When wurtzite-structure AlN with 16.7% of its cation sites occupied by Sc ((0001) film, +1% biaxial strain, one Al<sub>40</sub>Sc<sub>8</sub>N<sub>48</sub> SQS, lowest-barrier unconstrained switching path found, 48 f.u.) is calculated with HSE06 on r2SCAN+rVV10 geometries (remark: not checked against measurements), the ferroelectric switching barrier is 70.8 meV per formula unit. We ran HSE06 on r2SCAN+rVV10 geometries on polar orthorhombic HfO<sub>2</sub> (space group 29) with cation-site Be at 3.12% and compensating O vacancies on 1.56% of the O sublattice (zero stress, one Hf<sub>31</sub>BeO<sub>63</sub> SQS supercell, best unconstrained minimum-energy path found for switching 32 f.u.) (remark: not checked against measurements) and found that its ferroelectric switching barrier is 43.7 meV per formula unit. We ran r2SCAN+rVV10 on polar orthorhombic (Pca21) ZrO2 with Sc on 6.25% of the cation sites and compensating vacancies on 1.56% of the O sites ((111) film at -1% biaxial strain, one quasi-random Zr30Sc2O63 cell, uniform polarization reversal through the tetragonal structure) (remark: not checked against measurements; probably an upper bound) and found that its ferroelectric switching barrier is 28.4 meV per formula unit. We ran r2SCAN+rVV10 on wurtzite-structure AlN with 16.7% of its cation sites occupied by Y ((0001) film, -1% biaxial strain, one Al<sub>40</sub>Y<sub>8</sub>N<sub>48</sub> SQS, lowest-barrier unconstrained switching path found, 48 f.u.) (remark: not checked against measurements) and found that its ferroelectric switching barrier is 64.1 meV per formula unit. We ran r2SCAN+rVV10 on wurtzite-structure AlN with 33.3% of its cation sites occupied by Lu ((0001) film, -3% biaxial strain, one Al<sub>32</sub>Lu<sub>16</sub>N<sub>48</sub> SQS, lowest-barrier unconstrained switching path found, 48 f.u.) (remark: not checked against measurements) and found that its ferroelectric switching barrier is 49.7 meV per formula unit. We ran HSE06 on r2SCAN+rVV10 geometries on orthorhombic Pca2_1 HfO<sub>2</sub> with La and Gd on 6.25% and 6.25% of the cation sites and compensating V_O on 3.12% of the O sites (zero pressure, single Hf<sub>28</sub>La<sub>2</sub>Gd<sub>2</sub>O<sub>62</sub> SQS realization, uniform (no nucleation or domain walls) switching through the tetragonal phase) (remark: not checked against measurements; includes an atom's hop to another site) and found that its ferroelectric switching barrier is 27.4 meV per formula unit. When Ti-doped polar orthorhombic ZrO<sub>2</sub> (Pca2₁) with Ti on 18.8% of cation sites (zero pressure, single Zr<sub>26</sub>Ti<sub>6</sub>O<sub>64</sub> SQS realization, uniform (no nucleation or domain walls) switching through the tetragonal phase) is calculated with HSE06 on r2SCAN+rVV10 geometries (remark: not checked against measurements), the ferroelectric switching barrier is 26.4 meV per formula unit. We ran HSE06 on r2SCAN+rVV10 geometries on wurtzite AlN with an In cation site fraction of 25% and every dopant column along c fully occupied (homogeneous ferroelectric switching via the layered hexagonal (h-BN-like) state, Al<sub>36</sub>In<sub>12</sub>N<sub>48</sub> supercell, zero external stress) (remark: not checked against measurements) and found that its ferroelectric switching barrier is 360.9 meV per formula unit.